Computed values

| formula | space group | method | computed energy band gap [eV] | experiment |
|---|---|---|---|---|
| ε-vanadium oxyphosphate | Cc | DD-r2SCANH | 4.18 | - |
| Cd3In2Se6 | R3 | HSE06 hybrid DFT | 1.67 | - |
| Ag2HgSnTe4 | I-4 | r2SCAN meta-GGA | 0.07 | - |
| CuPt-ordered Ga0.5Al0.5As | - | HSE06 hybrid DFT | 1.69 | - |
| HgCd2Se3 | Cc | G0W0 with spin-orbit coupling | 0.78 | - |
| double perovskite Ca2NbO6Sc | - | HSE06 hybrid DFT | 4.91 | - |
| LaZnPO | P4/nmm | HSE06 hybrid DFT | 1.41 | band gap 1.5 eV (approximate) |
| AlO(OH) | Pmn21 | r2SCAN meta-GGA | 6.86 | - |